DFT results

Calculations on the reaction N-H* + MoF6 → N-MoF5* + HF on TiN(111) slab with NH groups filling all the positions that would continue the N sublattice (lateral cell area: 0.93 nm²) with optB88-vdW//r²SCAN+rVV10 (remark: not checked against measurements) yield a reaction energy with the products still adsorbed, referenced to the separated reactants of -1.71 eV, a reaction energy to the fully separated products, referenced to the separated reactants of -1.14 eV and a product desorption energy of 0.57 eV.